First-principles data

Crystal; Case; Theory; Remark; Frequency of the soft mode polarized along a [cm⁻¹]; Wavenumber of the soft transverse optical phonon polarised along b [cm⁻¹]; Wavenumber of the soft transverse optical phonon polarised along c [cm⁻¹]; Relative contribution of the soft mode to the lattice dielectric constant along a; Ratio of the soft-mode dielectric strength to the ionic permittivity along b; Soft-mode share of the c-axis lattice permittivity
periodic (110) heterostructure of alternating SrTiO₃ and SrHfO₃ perovskite layers; 1/3 periodicity in cation planes, mechanically free, P21 space group, pseudocubic axes chosen so that a ≤ b; DFT-LDA; "the same calculation in r2SCAN+rVV10 missed its lab check; the cell is polar, so this may be a frozen ferroelectric's response; omits the quantum motion that keeps real SrTiO3 non-polar"; 195; 182; 166; 0.24; 0.13; 0.27
Pb-doped BaTiO₃ perovskite (1 Pb replacing Ba per 8 f.u.); stress-free R3m crystal, a ≤ b ≤ c along the pseudocubic cell edges; r²SCAN+rVV10; "this method missed its lab check; the cell is polar, so this may be a frozen ferroelectric's response"; 50; 50; 50; 0.23; 0.23; 0.23
(La, Al) co-substituted perovskite BaTiO₃ (6 La on Ba sites and 6 Al on Ti sites per 8 formula units); one quasi-random cell, stress-free, space group Ama2, pseudocubic axes a ≤ b ≤ c; DFT (PBEsol); the same calculation in r2SCAN+rVV10 missed its lab check; 159; 165; 165; 0.48; 0.24; 0.24
Ruddlesden-Popper phase Ba₅Zr₄O₁₃; stress-free C2/c crystal, undistorted RP cell directions, a no longer than b; DFT-LDA; "the same calculation in r2SCAN+rVV10 missed its lab check; its symmetry isn't settled"; 102; 102; 127; 0.20; 0.20; 0.29
TiO₂/SiO₂ superlattice (anatase structure, (100) orientation); 3 and 1 cation planes in turn, stress-free, space group Pmma, the ideal anatase cell's axes; r²SCAN+rVV10; this method missed its lab check; 252; 185; 391; 0.23; 0.11; 0.58
(Ba, Zr) co-substituted perovskite SrTiO₃ (2 Ba on Sr sites and 2 Zr on Ti sites per 8 formula units); monoclinic Cc, single special quasirandom structure at zero stress, pseudocubic axes a ≤ b ≤ c; DFT-LDA; "the same calculation in r2SCAN+rVV10 missed its lab check; the cell is polar, so this may be a frozen ferroelectric's response; omits the quantum motion that keeps real SrTiO3 non-polar"; 181; 181; 156; 0.11; 0.11; 0.14
(In, F) co-substituted perovskite CaTiO₃ (1 In on Ti sites and 1 F on O sites per 8 formula units); zero-stress geometry in P1, lowest-energy atomic arrangement found, axes chosen so that a_pc ≤ b_pc ≤ c_pc; r²SCAN+rVV10; "this method missed its lab check; functionals disagree on how polar it is; the cell is polar, so this may be a frozen ferroelectric's response"; 91; 86; 91; 0.45; 0.18; 0.18
NaTaO₃ with the perovskite structure; (001) epilayer, +2% equibiaxial strain, Cm symmetry, pseudocubic axes chosen so that a ≤ b; DFT (PBEsol); "the same calculation in r2SCAN+rVV10 missed its lab check; the cell is polar, so this may be a frozen ferroelectric's response; r2SCAN+rVV10 missed a lab check of how strain shifts anatase's soft mode; the soft mode is very sensitive to the pseudopotentials"; 44; 44; 100; 0.59; 0.79; 0.37